{"formula": "Zr4N", "sg": "Pm-3m", "xc": "GGA-PBEsol", "Poisson's ratio (Hill average)": 0.275, "longitudinal speed of sound in a polycrystal [km/s]": 5.987, "transverse speed of sound in a polycrystal [km/s]": 3.337, "elastic Debye temperature [K]": 419.3}